DFT results

## orthorhombic TiPt2Zn (Pmmn, #59)
r2SCAN results
unscreened plasma energy of free electrons: 4.21 eV
least unscreened plasma energy over polarisations: 3.16 eV
lowest plasmon: 12.46 eV
sunlight absorbed by an opaque piece: 43 %
daylight through a 10 nm film: 20 %
width of hyperbolic range: 0.00 eV

## VW5Mo4 (P4/mmm)
r2SCAN results
permittivity at 633 nm (ε1): 0.13
permittivity at 633 nm (ε2): 26

## orthorhombic SrIr2B2 (Fddd, #70)
r2SCAN results
nearest neighbours (Ir–B): 2.11 Å
nearest neighbours (Sr–B): 3.07 Å

## hexagonal Sc2HfAl6 (P6/mmm, #191)
r2SCAN results
energy of formation: -0.47 eV per atom

## monoclinic KPO3NH3 (P2_1/c, #14)
r2SCAN results
elastic constant (C46): 1.0 GPa

## trigonal SrPdRhO6 (P312, #149)
HSE06 results
calculated band gap: 1.05 eV

## TiFeNiZn (F-43m)
r2SCAN results
interband ε2 (0.5 eV): 110
interband ε2 (0.75 eV): 49
interband ε2 (1 eV): 37
interband ε2 (1.25 eV): 28
interband ε2 (1.5 eV): 22
interband ε2 (2 eV): 23

## rhombohedral La5Y3P8 (R-3m, #166)
r2SCAN+rVV10 results
nearest neighbours (Y–P): 2.90 Å
nearest neighbours (La–P): 2.96 Å